Computed values

transition-state theory on ωB97M-V//r²SCAN+rVV10 predicts that the reaction O-H* + Si2H6 → O-SiH2(SiH3)* + H2 on a-SiO<sub>2</sub> (4.1 OH/nm²) (A = 1.45 nm², P = 10 Pa) (remark: not checked against measurements; one patch of a glass that a learned potential made; the slab has a lower form) has a log10 of the rate constant of desorption of the gaseous product in s⁻¹ (250 °C) of 12.4.